Computed values

DFT-r2SCAN gives CoIr3 (space group Pm-3m) a net magnetic moment μ of 0.0 μB per atom.
DFT-r2SCAN gives Cs2Li2GeO4 (space group P-1) a net magnetic moment μ of 0.0 μB per atom.
r²SCAN+rVV10 predicts that Th2N2Se (space group P-3m1) has a net magnetic moment μ of 0.0 μB per atom.
DFT-PBE gives tetragonal WSi2 (space group I4/mmm) a net magnetic moment μ of 0.0 μB per atom.
DFT-r2SCAN predicts that Y2Ni2Sn (space group Immm) has a net magnetic moment μ of 0.0 μB per atom.
r²SCAN+rVV10 predicts that double perovskite Sr2AlNbO6 has a net magnetic moment μ of 0.0 μB per atom.
DFT-PBE gives SrTh2Pt3 (space group Cmcm) a net magnetic moment μ of 0.0 μB per atom.
r²SCAN+rVV10 predicts that Ti2CdC (space group P6_3/mmc) has a net magnetic moment μ of 0.0 μB per atom.
DFT-r2SCAN gives Ba2LaTaO6 (space group P2_1/c) a net magnetic moment μ of 0.0 μB per atom.
r²SCAN+rVV10 predicts that K2PdO2 (space group Immm) has a net magnetic moment μ of 0.0 μB per atom.
r²SCAN+rVV10 predicts that Cs2TiS3 (space group Cmcm) has a net magnetic moment μ of 0.0 μB per atom.
DFT-r2SCAN gives BaZnBr4 (space group I41/a) a net magnetic moment μ of 0.0 μB per atom.
DFT-r2SCAN predicts that Ti3PtC2 (space group P6_3/mmc) has a net magnetic moment μ of 0.0 μB per atom.
r²SCAN+rVV10 predicts that KCl3 (space group Pa-3) has a net magnetic moment μ of 0.0 μB per atom.
r²SCAN+rVV10 predicts that CuHgCl3 (space group P2_1/m) has a net magnetic moment μ of 0.0 μB per atom.
DFT-r2SCAN gives Li2MgTi2N4 (space group R3m) a net magnetic moment μ of 0.0 μB per atom.